compound	system	functional	remark	Dy solution energy with bixbyite Dy2O3 as the Dy source and monoclinic HfO2 as the sink [eV per Dy]	magnitude of the doping-induced change in the vacuum-level step [eV]
vacuum-separated Hf0.5Zr0.5O2 (101) slab containing 6 cation planes and constructed from the tetragonal structure (space group P42/nmc)	Miller indices referred to a 3.6 × 3.6 × 5.2 Å cell, Hf and Zr alternating plane by plane, unpassivated, 2 Dy on Hf sites and 1 O vacancy per 45 Å² surface cell, dopants in the central layers	r²SCAN+rVV10	not checked against measurements; the doped film is only metastable; includes a rearrangement of a face	-0.214	0.46